{"formula": "cyclo[CH2CHCHCHCHCH]* → C6H6* + H* on Ir(100)", "xc": "RPBE//rev-vdW-DF2", "activation barrier from the adsorbed reactant [eV]": 0.66}